First-principles data

According to PBE0, a substitutional nitrogen impurity at the oxygen site (N_O) (3-fold site) in indium aluminum oxide (InAl₃O₆) (No. 146) (with 16.7% nitrogen) (remark: doubtful) has a calculated maximum gap around the Fermi energy of 3.259 eV.

At the HSE06@PBE level, an atomically thin sheet of Bi₂Sb₂Se₃Te₃ (No. 8) (2 monolayers) (remark: doubtful) shows an electron affinity of 4.76 eV.